At the r²SCAN level, La5Ni (Cmcm) shows a Drude plasma frequency of 1.58 eV, a √⟨v_F²⟩ of 1.87 ×10⁵ m/s, a resistivity–mean free path product (ρλ) of 39.5 ×10⁻¹⁶ Ω m², a minimum plasma frequency of 1.23 eV, a largest principal plasma frequency of 1.84 eV and a ρ × λ (best axis) of 30.3 ×10⁻¹⁶ Ω m².

According to r²SCAN+rVV10, NdTe2 (P4/nmm) has a Drude plasma frequency of 4.86 eV, a √⟨v_F²⟩ of 12.6 ×10⁵ m/s, a resistivity–mean free path product (ρλ) of 27.4 ×10⁻¹⁶ Ω m², a minimum plasma frequency of 0.52 eV, a largest principal plasma frequency of 5.94 eV and a ρ × λ (best axis) of 18.5 ×10⁻¹⁶ Ω m².

At the r²SCAN level, Cu5Sn (C2, monoclinic) shows a Drude plasma frequency of 6.78 eV, a √⟨v_F²⟩ of 8.99 ×10⁵ m/s, a resistivity–mean free path product (ρλ) of 10.1 ×10⁻¹⁶ Ω m², a minimum plasma frequency of 6.56 eV, a largest principal plasma frequency of 6.98 eV and a ρ × λ (best axis) of 9.27 ×10⁻¹⁶ Ω m².

According to r²SCAN, Sr2Pd6Ge (P-3m1, trigonal) has a Drude plasma frequency of 4.22 eV, a √⟨v_F²⟩ of 6.74 ×10⁵ m/s, a resistivity–mean free path product (ρλ) of 19.7 ×10⁻¹⁶ Ω m², a minimum plasma frequency of 3.41 eV, a largest principal plasma frequency of 5.50 eV and a ρ × λ (best axis) of 13.1 ×10⁻¹⁶ Ω m².

At the r²SCAN level, MgZrCu (I4mm, tetragonal) shows a Drude plasma frequency of 5.03 eV, a √⟨v_F²⟩ of 5.02 ×10⁵ m/s, a resistivity–mean free path product (ρλ) of 10.1 ×10⁻¹⁶ Ω m², a minimum plasma frequency of 4.38 eV, a largest principal plasma frequency of 5.32 eV and a ρ × λ (best axis) of 9.17 ×10⁻¹⁶ Ω m².

At the r²SCAN level, PdGe4 (Ccce, orthorhombic) shows a Drude plasma frequency of 4.23 eV, a √⟨v_F²⟩ of 6.62 ×10⁵ m/s, a resistivity–mean free path product (ρλ) of 19.7 ×10⁻¹⁶ Ω m², a minimum plasma frequency of 3.57 eV, a largest principal plasma frequency of 4.99 eV and a ρ × λ (best axis) of 15.3 ×10⁻¹⁶ Ω m².

At the r²SCAN+rVV10 level, LaY3Te4 (Cmmm, orthorhombic) shows a Drude plasma frequency of 5.20 eV, a √⟨v_F²⟩ of 7.21 ×10⁵ m/s, a resistivity–mean free path product (ρλ) of 13.7 ×10⁻¹⁶ Ω m², a minimum plasma frequency of 5.16 eV, a largest principal plasma frequency of 5.23 eV and a ρ × λ (best axis) of 13.5 ×10⁻¹⁶ Ω m².

According to r²SCAN, Zr4Co3Ni (Pmm2, orthorhombic) has a Drude plasma frequency of 3.17 eV, a √⟨v_F²⟩ of 2.88 ×10⁵ m/s, a resistivity–mean free path product (ρλ) of 15.5 ×10⁻¹⁶ Ω m², a minimum plasma frequency of 2.66 eV, a largest principal plasma frequency of 3.75 eV and a ρ × λ (best axis) of 11.6 ×10⁻¹⁶ Ω m².

At the r²SCAN level, Pd2Ge (P4/nmm, tetragonal) shows a Drude plasma frequency of 3.27 eV, a √⟨v_F²⟩ of 5.74 ×10⁵ m/s, a resistivity–mean free path product (ρλ) of 30.2 ×10⁻¹⁶ Ω m², a minimum plasma frequency of 2.83 eV, a largest principal plasma frequency of 3.47 eV and a ρ × λ (best axis) of 26.0 ×10⁻¹⁶ Ω m².

At the r²SCAN+rVV10 level, Y6InAs2Te3 (C2/m, monoclinic) shows a Drude plasma frequency of 2.76 eV, a √⟨v_F²⟩ of 5.07 ×10⁵ m/s, a resistivity–mean free path product (ρλ) of 35.4 ×10⁻¹⁶ Ω m², a minimum plasma frequency of 2.38 eV, a largest principal plasma frequency of 2.94 eV and a ρ × λ (best axis) of 31.6 ×10⁻¹⁶ Ω m².

According to r²SCAN+U, NiPtO2 (R-3m, rhombohedral) has a Drude plasma frequency of 5.84 eV, a √⟨v_F²⟩ of 6.48 ×10⁵ m/s, a resistivity–mean free path product (ρλ) of 10.8 ×10⁻¹⁶ Ω m², a minimum plasma frequency of 4.55 eV, a largest principal plasma frequency of 6.38 eV and a ρ × λ (best axis) of 10.2 ×10⁻¹⁶ Ω m².

According to r²SCAN, ordered Mg0.8Zn0.2Ga (P4/mmm, tetragonal) has a Drude plasma frequency of 9.24 eV, a √⟨v_F²⟩ of 13.5 ×10⁵ m/s, a resistivity–mean free path product (ρλ) of 8.14 ×10⁻¹⁶ Ω m², a minimum plasma frequency of 7.97 eV, a largest principal plasma frequency of 9.81 eV and a ρ × λ (best axis) of 7.37 ×10⁻¹⁶ Ω m².

According to r²SCAN, Ir2NbGa (P4/mmm, tetragonal) has a Drude plasma frequency of 6.64 eV, a √⟨v_F²⟩ of 7.94 ×10⁵ m/s, a resistivity–mean free path product (ρλ) of 9.26 ×10⁻¹⁶ Ω m², a minimum plasma frequency of 6.38 eV, a largest principal plasma frequency of 6.77 eV and a ρ × λ (best axis) of 8.58 ×10⁻¹⁶ Ω m².

At the r²SCAN level, NbMn4Al (F-43m, cubic) shows a Drude plasma frequency of 2.51 eV, a √⟨v_F²⟩ of 1.95 ×10⁵ m/s and a resistivity–mean free path product (ρλ) of 16.4 ×10⁻¹⁶ Ω m².

According to r²SCAN, BiSc4N2S (P-6m2, hexagonal) has a Drude plasma frequency of 3.85 eV, a √⟨v_F²⟩ of 4.11 ×10⁵ m/s, a resistivity–mean free path product (ρλ) of 15.0 ×10⁻¹⁶ Ω m², a minimum plasma frequency of 1.69 eV, a largest principal plasma frequency of 4.56 eV and a ρ × λ (best axis) of 11.1 ×10⁻¹⁶ Ω m².

According to r²SCAN, BaMg2Zn9 (R-3m) has a Drude plasma frequency of 4.60 eV, a √⟨v_F²⟩ of 7.48 ×10⁵ m/s, a resistivity–mean free path product (ρλ) of 18.7 ×10⁻¹⁶ Ω m², a minimum plasma frequency of 3.87 eV, a largest principal plasma frequency of 4.93 eV and a ρ × λ (best axis) of 16.4 ×10⁻¹⁶ Ω m².

At the r²SCAN level, Mg4In2Ga (Cmcm) shows a Drude plasma frequency of 5.54 eV, a √⟨v_F²⟩ of 8.42 ×10⁵ m/s, a resistivity–mean free path product (ρλ) of 14.5 ×10⁻¹⁶ Ω m², a minimum plasma frequency of 5.26 eV, a largest principal plasma frequency of 5.90 eV and a ρ × λ (best axis) of 13.8 ×10⁻¹⁶ Ω m².

According to r²SCAN, Sc3PSe2 (Immm) has a Drude plasma frequency of 4.32 eV, a √⟨v_F²⟩ of 5.74 ×10⁵ m/s, a resistivity–mean free path product (ρλ) of 15.8 ×10⁻¹⁶ Ω m², a minimum plasma frequency of 2.90 eV, a largest principal plasma frequency of 5.25 eV and a ρ × λ (best axis) of 11.5 ×10⁻¹⁶ Ω m².

At the r²SCAN+rVV10 level, La2Ru2I (P63/mmc) shows a Drude plasma frequency of 1.85 eV, a √⟨v_F²⟩ of 3.55 ×10⁵ m/s, a resistivity–mean free path product (ρλ) of 57.2 ×10⁻¹⁶ Ω m², a minimum plasma frequency of 0.54 eV, a largest principal plasma frequency of 2.23 eV and a ρ × λ (best axis) of 39.9 ×10⁻¹⁶ Ω m².

According to r²SCAN, SrMg4Sn2 (P4_2/mnm, tetragonal) has a Drude plasma frequency of 2.87 eV, a √⟨v_F²⟩ of 4.56 ×10⁵ m/s, a resistivity–mean free path product (ρλ) of 30.1 ×10⁻¹⁶ Ω m², a minimum plasma frequency of 2.55 eV, a largest principal plasma frequency of 3.01 eV and a ρ × λ (best axis) of 29.2 ×10⁻¹⁶ Ω m².

According to r²SCAN, Y3Ir2In3 (P-62m) has a Drude plasma frequency of 3.85 eV, a √⟨v_F²⟩ of 4.76 ×10⁵ m/s, a resistivity–mean free path product (ρλ) of 17.4 ×10⁻¹⁶ Ω m², a minimum plasma frequency of 3.34 eV, a largest principal plasma frequency of 4.71 eV and a ρ × λ (best axis) of 12.7 ×10⁻¹⁶ Ω m².

According to r²SCAN, CuAgZnGa (F-43m, cubic) has a Drude plasma frequency of 8.40 eV, a √⟨v_F²⟩ of 14.4 ×10⁵ m/s and a resistivity–mean free path product (ρλ) of 10.2 ×10⁻¹⁶ Ω m².

At the r²SCAN level, Ta6NbCo6 (R-3m, rhombohedral) shows a Drude plasma frequency of 2.65 eV, a √⟨v_F²⟩ of 2.02 ×10⁵ m/s, a resistivity–mean free path product (ρλ) of 15.2 ×10⁻¹⁶ Ω m², a minimum plasma frequency of 2.30 eV, a largest principal plasma frequency of 2.81 eV and a ρ × λ (best axis) of 13.8 ×10⁻¹⁶ Ω m².

According to r²SCAN, ordered Zr0.25Ti0.75Au (P4mm, tetragonal) has a Drude plasma frequency of 3.68 eV, a √⟨v_F²⟩ of 4.19 ×10⁵ m/s, a resistivity–mean free path product (ρλ) of 16.7 ×10⁻¹⁶ Ω m², a minimum plasma frequency of 2.97 eV, a largest principal plasma frequency of 3.98 eV and a ρ × λ (best axis) of 14.2 ×10⁻¹⁶ Ω m².

At the r²SCAN+rVV10 level, Fr2NaEuI6 (Fm-3m, cubic) shows a Drude plasma frequency of 0.62 eV, a √⟨v_F²⟩ of 1.09 ×10⁵ m/s, a resistivity–mean free path product (ρλ) of 146 ×10⁻¹⁶ Ω m² and a transport spin polarisation of 88 %.

According to r²SCAN, Ca2Ir4GeP3 (P-4m2, tetragonal) has a Drude plasma frequency of 3.70 eV, a √⟨v_F²⟩ of 5.42 ×10⁵ m/s, a resistivity–mean free path product (ρλ) of 20.0 ×10⁻¹⁶ Ω m², a minimum plasma frequency of 1.84 eV, a largest principal plasma frequency of 4.35 eV and a ρ × λ (best axis) of 14.5 ×10⁻¹⁶ Ω m².

According to r²SCAN, Fr2Hg2F7 (C2/m, monoclinic) has a Drude plasma frequency of 1.73 eV, a √⟨v_F²⟩ of 2.93 ×10⁵ m/s, a resistivity–mean free path product (ρλ) of 48.5 ×10⁻¹⁶ Ω m², a minimum plasma frequency of 0.17 eV, a largest principal plasma frequency of 2.98 eV and a ρ × λ (best axis) of 16.4 ×10⁻¹⁶ Ω m².

According to r²SCAN, Ca2AgGaN (P2_1/m, monoclinic) has a Drude plasma frequency of 3.30 eV, a √⟨v_F²⟩ of 5.34 ×10⁵ m/s, a resistivity–mean free path product (ρλ) of 26.2 ×10⁻¹⁶ Ω m², a minimum plasma frequency of 2.19 eV, a largest principal plasma frequency of 4.41 eV and a ρ × λ (best axis) of 17.5 ×10⁻¹⁶ Ω m².

At the r²SCAN level, AgIn2Ga (P4/mmm, tetragonal) shows a Drude plasma frequency of 8.54 eV, a √⟨v_F²⟩ of 13.3 ×10⁵ m/s, a resistivity–mean free path product (ρλ) of 9.61 ×10⁻¹⁶ Ω m², a minimum plasma frequency of 7.09 eV, a largest principal plasma frequency of 9.18 eV and a ρ × λ (best axis) of 8.52 ×10⁻¹⁶ Ω m².

According to r²SCAN, CoGaSn (I4/mmm) has a Drude plasma frequency of 4.04 eV, a √⟨v_F²⟩ of 5.49 ×10⁵ m/s, a resistivity–mean free path product (ρλ) of 17.5 ×10⁻¹⁶ Ω m², a minimum plasma frequency of 2.87 eV, a largest principal plasma frequency of 4.51 eV and a ρ × λ (best axis) of 14.2 ×10⁻¹⁶ Ω m².

According to r²SCAN, Mg8Ag2Al (Imm2) has a Drude plasma frequency of 5.43 eV, a √⟨v_F²⟩ of 8.72 ×10⁵ m/s, a resistivity–mean free path product (ρλ) of 15.4 ×10⁻¹⁶ Ω m², a minimum plasma frequency of 4.84 eV, a largest principal plasma frequency of 6.07 eV and a ρ × λ (best axis) of 12.8 ×10⁻¹⁶ Ω m².

According to r²SCAN, La2CuGe3 (Pmm2, orthorhombic) has a Drude plasma frequency of 3.26 eV, a √⟨v_F²⟩ of 4.56 ×10⁵ m/s, a resistivity–mean free path product (ρλ) of 22.5 ×10⁻¹⁶ Ω m², a minimum plasma frequency of 2.92 eV, a largest principal plasma frequency of 3.77 eV and a ρ × λ (best axis) of 18.4 ×10⁻¹⁶ Ω m².